DFT results

low-density amorphous InGaZnO4 (5.53 g/cm³), O atom (bonded to 1 Ga and 2 Zn; 3.41 Å from the defect) at an O vacancy (charge +2; the missing O was bonded to 2 Ga and 2 Zn; nearest metals Zn at 2.1 Å, Ga at 2.3 Å, Ga at 2.4 Å, Zn at 2.4 Å and Ga at 2.9 Å); DFT (r2SCAN) (remark: not checked against measurements; a learned potential made the glass; without the cell's charged background, about 0.2 eV higher per unit of positive charge; with the core hole its sign may differ); initial-state ΔBE(O 1s) vs. the O mean in the defect-free film 0.03 eV; defect-induced initial-state shift in the O 1s binding energy of the same atom 0.58 eV
non-crystalline In-Ga oxide of metal composition In:Ga = 1:1, O atom (bonded to 2 In and 1 Ga; to 2 In and 2 Ga without the defect; 1.57 Å from the defect) at an O vacancy holding two H (charge +2; as one H on metal and a hydroxyl; the missing O was bonded to 1 In and 2 Ga; nearest metals In at 2.0 Å, Ga at 2.2 Å, Ga at 2.2 Å, Ga at 3.2 Å and In at 3.3 Å); DFT (r2SCAN) (remark: not checked against measurements; a learned potential made the glass; the structure isn't a minimum in HSE06; without the cell's charged background, about 0.2 eV higher per unit of positive charge; with the core hole its sign may differ); initial-state ΔBE(O 1s) vs. the O mean in the defect-free film 0.04 eV; defect-induced initial-state shift in the O 1s binding energy of the same atom -0.04 eV
amorphous In-Ga-Zn oxide (In:Ga:Zn = 3:1:1), O atom (bonded to 3 In; to 4 In without the defect; 1.74 Å from the defect) at an O vacancy (charge +2; the missing O was bonded to 3 In; nearest metals In at 2.2 Å, In at 2.2 Å, In at 2.7 Å, In at 3.4 Å and In at 3.6 Å); DFT (r2SCAN) (remark: not checked against measurements; a learned potential made the glass; includes a lasting rearrangement of the glass; without the cell's charged background, about 0.2 eV higher per unit of positive charge; with the core hole its sign may differ); initial-state ΔBE(O 1s) vs. the O mean in the defect-free film 0.02 eV; defect-induced initial-state shift in the O 1s binding energy of the same atom 0.28 eV
amorphous indium gallium zinc oxide with an atomic ratio of In:Ga:Zn = 5:1:6, O atom (bonded to 2 In and 1 Zn; 3.57 Å from the defect) at an O vacancy (charge 0; the missing O was bonded to 1 In, 1 Ga and 2 Zn; nearest metals Ga at 1.7 Å, In at 1.8 Å, Zn at 1.9 Å, Zn at 2.8 Å and Zn at 2.9 Å); DFT (r2SCAN) (remark: not checked against measurements; a learned potential made the glass; with the core hole its sign may differ); initial-state ΔBE(O 1s) vs. the O mean in the defect-free film -0.17 eV; defect-induced initial-state shift in the O 1s binding energy of the same atom -0.08 eV